First-principles data

Compound, Case, Method, Remark, "log10 of the equilibrium fractional coverage by the intact molecule at 400 °C, ignoring reactions"
"aminated monoclinic HfO2(001), with 3.8 bridging NH2 and 3.8 bridging OH per nm²", "MoO2Cl2 adsorbed on a full inhibitor layer of aniline (bound by aniline + NH2* → C6H6N* + NH3; 3.8 per nm²), 1.06 nm² cell, gas at 10 Pa", transition-state theory on optB88-vdW//r²SCAN+rVV10, not checked against measurements; the slab has a lower form; with estimated vibrations, -8.6